DFT results

| compound | space group | functional | max abs(m) in Co atomic spheres [Bohr magnetons] | max abs(m) in V atomic spheres [Bohr magnetons] |
|---|---|---|---|---|
| Ba2CaCoV2F14 | C2/c | HSE06 | 2.63 | 1.52 |